## scandium orthoniobate in Cmc21, no. 36, +2.4% biaxial strain in the (001) plane
DFT-PBEsol results
remark: without LO-TO splitting
top zone-centre optical mode: 928 1/cm

## iridium indium boride Ir2In2B in Immm, no. 71
DFT-HSE06 results
remark: without LO-TO splitting
top zone-centre optical mode: 620 1/cm

## Nb3MoRu2 intermetallic in Cmmm, no. 65, -0.75% biaxial strain in the (001) plane
PET-MAD-S 1.6 (machine-learned potential) results
remark: without LO-TO splitting
top zone-centre optical mode: 233 1/cm

## strontium vanadium fluoride SrVF6 in R-3m, no. 166, +2% biaxial strain in the (11-20) plane, other dimensions held
DFT-HSE06 results
remark: doubtful: the cells may differ in a second way, such as a distortion that only some of them made, so their differences needn't come from the stated change; without LO-TO splitting
top zone-centre optical mode: 630 1/cm